transition-state theory on optB88-vdW//r²SCAN+rVV10 (no better than guessing on published processes) predicts that the initial uptake of RuO4 after the inhibitor CF3COOH (100 Pa; a full layer wherever it stays) on bare Ru(0001) surface relative to amorphous SiO2 with 4.1 OH nm⁻² (10 Pa precursor partial pressure) (remark: r2SCAN+rVV10 missed its lab check on sticking probabilities; first steps on ideal surfaces, not a film's selectivity; one patch of a glass that a learned potential made; the limits are for a further step that takes 1 s or no time; the slab has a lower form; this approach missed its lab check on selectivity) has a lower bound on the orders of magnitude by which uptake is faster on Ru(0001) than on SiO2 at 150 °C of -26.8 and an upper limit of log10(R_Ru(0001)/R_SiO2) for uptake at 150 °C of -14.8.